PBEsol run on tetragonal TiSb₂ [I4/mcm], neutral V_Ti defect, 24-atom host supercell, Ti-rich regime finished: formation energy E_f = 2.07 eV